When a missing In atom near the Al₂O₃/InP(001) interface, In-terminated on the InP side (0.2 Å into the InP from interface 1, the upper cation-terminated (001) face of InP against Al2O3, at a site bonded to 3 O + 2 P) is calculated with TASK (remark: one site in one model; shallow levels aren't counted; the defect moves or rebonds away from this site; includes a wider rearrangement of the stack), the charge state with minimum formation energy at the InP VBM is 3 e and the thermodynamically stable charge state at E_F = E_CBM in InP is -3 e.